DFT results

beta-trisilicon tetranitride, Ti incorporated on the Si sublattice paired with P incorporated on the Si sublattice, charge -2, spin 1/2, about C1 symmetry, nucleus: Ti with 4 N at 1.93 to 1.99 Å, part of the defect and with the most spin
functional: HSE06
remark: transition-metal guests' couplings missed their lab check; the orbital term is left out, and may be large
dipolar hyperfine constant T for ⁴⁷Ti (A∥ = a_iso + 2T): -15.2 MHz

cyclo[CH₂CH₂CH₂CH₂CH₂CH₂CH₂CH]* → cyclo[CH₂CH₂CH₂CH₂CH₂CH₂CHCH]* + H* on Ir(100)
functional: r2SCAN+rVV10//rev-vdW-DF2
remark: the same calculation in rev-vdW-DF2 missed its lab check
activation energy (Ea) relative to the adsorbed reactant state: 0.11 eV

parallel-plate capacitor of wurtzite-type Al₀.₆₇Sc₀.₃₃N(0001) with both Mo(110) plates grounded, 8 cation planes thick, ordered alloy with zigzag chains of the rarer cation, bcc Mo strained to fit the film, abrupt single-domain model, with Ru in place of the metal of the electrode's first plane at its top interface, polarized away from the top interface
functional: r2SCAN+rVV10
remark: not checked against measurements
avg. out-of-plane polar cation–anion offset (bulk): 0.50 angstrom

Si₂H₆ adsorbed on Si-terminated CoSi₂(111) precovered with 3.4 ethylcyclopentadienyl (EtCp) per nm², 1.49 nm² surface supercell
functional: optB88-vdW//rev-vdW-DF2
remark: the same calculation in rev-vdW-DF2 missed its lab check on clean surfaces; the layer has a lower arrangement that the search missed; the clean surface's cell may differ in width
ΔE_ads relative to the clean surface (positive = weaker adsorption): -0.09 eV

oxygen interstitial (O_i) in a-In-Ga-Zn-O with In:Ga:Zn = 2:1:2, site adopting a peroxide structure at charge 0, where one O sits 2.12 Å from Ga and 2.23 Å from In, and the other 1.94 Å from Ga and 1.97 Å from Zn
functional: DD-PBE0
remark: a learned potential made the glass; not checked against measurements, and a related check on crystals missed; one site in one model
(0/−2) level's depth below the conduction band minimum: 1.32 eV
(0/−2) level relative to the valence band maximum: 1.89 eV

homogeneous gas reaction RuOF₄ + HI → Ru(OH)F₄I (addition route)
functional: transition-state theory with Eckart tunneling on ωB97M-V//ωB97X-D3(BJ)
remark: not checked against measurements; spin-contaminated; needs a change of spin, so may be far slower; may be far slower at low pressure; a path in another spin may be far faster
log10 of the high-pressure-limit rate constant (cm³ molecule⁻¹ s⁻¹) for the singlet pathway at 100 °C: -32.9
log10 of the high-pressure-limit rate constant (cm³ molecule⁻¹ s⁻¹) for the singlet pathway at 200 °C: -28.9
log10 of the high-pressure-limit rate constant (cm³ molecule⁻¹ s⁻¹) for the singlet pathway at 300 °C: -26.1
log10 of the high-pressure-limit rate constant (cm³ molecule⁻¹ s⁻¹) for the singlet pathway at 400 °C: -24.1

gas-phase ion-pair formation e⁻ + TiCl3(dmae) → TiCl3⁻ + dmae⁺ (rearranged) + e⁻, dmae: 2-dimethylaminoethoxo
functional: r2SCAN-D4//ωB97X-D3(BJ)
remark: not checked against measurements
thermochemical threshold Eth(0 K): 7.56 eV

hexagonal gallium mononitride, Ir incorporated on the Ga sublattice, charge 0, spin 1, about Cs symmetry, nucleus: Ga with 4 N at 1.94 to 1.97 Å, 3.26 Å from the atom with the most spin
functional: HSE06
remark: the isotropic part lacks core polarization
⁶⁹Ga principal hyperfine coupling constant (smallest in magnitude): 16.1 MHz
intermediate-magnitude principal value of the ⁶⁹Ga hyperfine tensor: 16.3 MHz
principal value of A(⁶⁹Ga) with the greatest magnitude: 19.4 MHz